[r2SCANh] Ag23Cu(PO4)8 (space group I-4): cell volume per atom = 13 Å³ per atom
[r²SCAN] ZrMoAl (space group No. 63): cell volume per atom = 18 Å³ per atom
[r²SCAN] Ho₃Te₂ (space group No. 62): cell volume per atom = 28 Å³ per atom
[r2SCAN+rVV10] Hg₃In₂Se₆ (space group No. 146): cell volume per atom = 29 Å³ per atom
[r2SCAN+rVV10] YGeTe₃ (space group No. 12): cell volume per atom = 32 Å³ per atom
[r²SCAN] SrNiSi3 (space group I4mm): cell volume per atom = 17 Å³ per atom
[r²SCAN] In₄GeSb₂Te (space group No. 121): cell volume per atom = 34 Å³ per atom
[r²SCAN] Rb₂Na(SO₃)(OH)₃ (space group No. 146), no spin: cell volume per atom = 12 Å³ per atom
[r²SCAN] Ag₂GeSeS₂ (space group No. 36): cell volume per atom = 24 Å³ per atom
[r2SCAN+rVV10] Cu₂CdSiTe₃Se (space group No. 8): cell volume per atom = 26 Å³ per atom
[r2SCAN+rVV10] KAg₂PrI₆ (space group No. 5): cell volume per atom = 40 Å³ per atom
[r2SCAN+rVV10] PdRh₂Te₆ (space group No. 12): cell volume per atom = 24 Å³ per atom